Simulation summary

Calculations on a dilute Ag solute in CsCl-type RuSi in Pm-3m with r2SCAN (remark: it replaces Si; with a chemical potential of -1.3 eV for the replaced atom) yield an enthalpy of solution from the pure element of 0.97 eV.
With r2SCAN, we obtain for an isolated Ir impurity in Ru$_{2}$LaAs$_{2}$ in I4/mmm (remark: it replaces Ru; with a chemical potential of 0.0 eV for the replaced atom) an enthalpy of solution from the pure element of 0.11 eV.
With r2SCAN, we obtain for a dilute O solute on N's site in ScTi2N3 in Immm (remark: with a chemical potential of -2.92 eV for the replaced atom) an enthalpy of solution from the pure element of -4.87 eV.
With r2SCAN, we obtain for an isolated V impurity in η-Ni$_{2}$Ti$_{4}$O (remark: it replaces Ti; with a chemical potential of -0.5 eV for the replaced atom) an enthalpy of solution from the pure element of -0.24 eV.
Calculations on dilute carbon substituting for oxygen (CO) in 4H-barium ruthenium trioxide in P6$_{3}$/mmc with r2SCAN (remark: with a chemical potential of -2.08 eV for the replaced atom) yield an enthalpy of solution from the pure element of 1.29 eV.
With r2SCAN, we obtain for a dilute Sn solute in Fe2MnAl in I4mm (remark: it replaces Al; with a chemical potential of -0.63 eV for the replaced atom) an enthalpy of solution from the pure element of 0.48 eV.
Calculations on an isolated W impurity in orthorhombic molybdenum hemicarbide with r2SCAN (remark: it replaces Mo; with a chemical potential of -0.08 eV for the replaced atom) yield an enthalpy of solution from the pure element of 0.06 eV.
With r2SCAN, we obtain for a dilute Cu solute in Cr2As in P-62m (remark: it replaces Cr; with a chemical potential of 0.0 eV for the replaced atom) an enthalpy of solution from the pure element of 0.21 eV.
Calculations on dilute oxygen substituting for boron (OB) in beta-molybdenum diboride in R$\bar{3}$m with r2SCAN (remark: with a chemical potential of -0.3 eV for the replaced atom) yield an enthalpy of solution from the pure element of 0.95 eV.
With r2SCAN, we obtain for an isolated V impurity in NbSiAs in P4/nmm (remark: it replaces Nb; with a chemical potential of -1.68 eV for the replaced atom) an enthalpy of solution from the pure element of -0.92 eV.
With r2SCAN, we obtain for an isolated Te impurity in AlB2-type hafnium diboride (remark: it replaces Hf; with a chemical potential of -3.21 eV for the replaced atom) an enthalpy of solution from the pure element of 6.37 eV.
Calculations on an isolated Si impurity in rock-salt titanium monocarbide with r2SCAN (remark: it replaces Ti; with a chemical potential of -1.96 eV for the replaced atom) yield an enthalpy of solution from the pure element of 2.49 eV.
With r2SCAN, we obtain for an isolated Co impurity in YB$_{12}$ (yttrium dodecaboride) in Fm$\bar{3}$m (remark: it replaces Y; with a chemical potential of -3.45 eV for the replaced atom) an enthalpy of solution from the pure element of 2.50 eV.
Calculations on an isolated Te impurity in anti-CdI2-type dititanium monoxide with r2SCAN (remark: it replaces Ti; with a chemical potential of -0.33 eV for the replaced atom) yield an enthalpy of solution from the pure element of 1.80 eV.
Calculations on an isolated Se impurity in Mn$_{6}$Ge$_{2}$B in P$\bar{6}$2m with r2SCAN (remark: it replaces Ge; with a chemical potential of -0.48 eV for the replaced atom) yield an enthalpy of solution from the pure element of -0.49 eV.
Calculations on an isolated Si impurity in V$_{3}$GeN in Cmcm with r2SCAN (remark: it replaces Ge; with a chemical potential of -0.23 eV for the replaced atom) yield an enthalpy of solution from the pure element of -0.72 eV.
Calculations on an isolated Ga impurity in Al$_{8}$Fe$_{5}$ in I$\bar{4}$3m with r2SCAN (remark: it replaces Al; with a chemical potential of -0.25 eV for the replaced atom) yield an enthalpy of solution from the pure element of 0.01 eV.
Calculations on an isolated Ga impurity in Ni$_{2}$YGe$_{2}$ in I4/mmm with r2SCAN (remark: it replaces Ge; with a chemical potential of -0.95 eV for the replaced atom) yield an enthalpy of solution from the pure element of -0.65 eV.
Calculations on an isolated Cr impurity in L12 GaFe$_{3}$ with r2SCAN (remark: it replaces Fe; with a chemical potential of -0.14 eV for the replaced atom) yield an enthalpy of solution from the pure element of 0.86 eV.
With r2SCAN, we obtain for an isolated Al impurity in fluorite-type Sn$_{2}$Pt (remark: it replaces Sn; with a chemical potential of -0.07 eV for the replaced atom) an enthalpy of solution from the pure element of -0.85 eV.
With r2SCAN, we obtain for dilute oxygen substituting for nitrogen (ON) in Ta$_{5}$N$_{6}$ in P6$_{3}$/mcm (remark: with a chemical potential of -1.02 eV for the replaced atom) an enthalpy of solution from the pure element of -2.28 eV.
Calculations on a dilute B solute on Si's site in Zr5SiSb3 in P63/mcm with r2SCAN (remark: with a chemical potential of -1.56 eV for the replaced atom) yield an enthalpy of solution from the pure element of -1.27 eV.
Calculations on an isolated Sn impurity in hexagonal GaPtMn with r2SCAN (remark: it replaces Ga; with a chemical potential of -0.45 eV for the replaced atom) yield an enthalpy of solution from the pure element of 0.31 eV.
With r2SCAN, we obtain for an isolated Cu impurity in Au$_{2}$V$_{3}$ in I4/mmm (remark: it replaces Au; with a chemical potential of -0.21 eV for the replaced atom) an enthalpy of solution from the pure element of 0.22 eV.
Calculations on an isolated Ga impurity in bcc niobium metal with r2SCAN (remark: it replaces Nb) yield an enthalpy of solution from the pure element of -0.78 eV, a ΔH$_{soln}$ (at solute saturation) of 0.35 eV, a volume change of the host lattice of -3.2 Å³ per solute atom and a strongest impurity–vacancy binding energy (vacancy on a neighbouring site) of 0.41 eV.
With r2SCAN, we obtain for an isolated Zn impurity in MAX-phase AlTi$_{2}$N (remark: it replaces Al; with a chemical potential of -0.78 eV for the replaced atom) an enthalpy of solution from the pure element of -0.20 eV.
Calculations on a dilute Cu solute in Ni3Sn4 in C2/m with r2SCAN (remark: it replaces Ni; with a chemical potential of -0.42 eV for the replaced atom) yield an enthalpy of solution from the pure element of 0.06 eV.
With r2SCAN, we obtain for an isolated Ga impurity in Ni$_{2}$GeSi in P2$_{1}$/m (remark: it replaces Si; with a chemical potential of -0.53 eV for the replaced atom) an enthalpy of solution from the pure element of -0.35 eV.
With r2SCAN, we obtain for an isolated Nb impurity in Au$_{3}$BaGe in P4/nmm (remark: it replaces Au; with a chemical potential of -0.32 eV for the replaced atom) an enthalpy of solution from the pure element of 1.07 eV.
Calculations on a dilute Sb solute in LaB2C2 in P4/mbm with r2SCAN (remark: it replaces La; with a chemical potential of -1.74 eV for the replaced atom) yield an enthalpy of solution from the pure element of 3.93 eV.
With r2SCAN, we obtain for an isolated Ba impurity in W$_{2}$Ca$_{2}$N$_{5}$ in C2/m (remark: it replaces Ca; with a chemical potential of -2.83 eV for the replaced atom) an enthalpy of solution from the pure element of -2.40 eV.
With r2SCAN, we obtain for an isolated Al impurity in rock-salt zirconium mononitride in Fm$\bar{3}$m (remark: it replaces Zr; with a chemical potential of -2.72 eV for the replaced atom) an enthalpy of solution from the pure element of -0.37 eV.